the gas-phase oxygen transfer Mo(EtCp)2 + N2O → MoO(EtCp)2 + N2 was studied in ωB97X-D3(BJ), where its distance between the newly bonded Mo and O atoms in the first product equals 1.70 angstrom, its Mayer bond order of the first product's new molybdenum–oxygen bond equals 1.97 and its Hirshfeld atomic charge of molybdenum in product 1 equals 0.52 e.